Si(100) 2×1 with both atoms of every dimer bearing one F, etch step Cl(g) → Cl (on its neighbour Si), with none of the surface's bonds parted (the first reaction of Cl• near the Si-Si back bond of (*Si)2SiF2; once the site has reacted with 1 F2), 1.18 nm² cell; r2SCAN+rVV10 (remark: its electronic state is in doubt; the etchant has already bound at the start; the saddle may be that of another motion); silicon-chlorine distance in the transition-state geometry, for the bond that forms: 2.57 Å; lower bound on the imaginary-mode wavenumber of the transition state: 141 cm⁻¹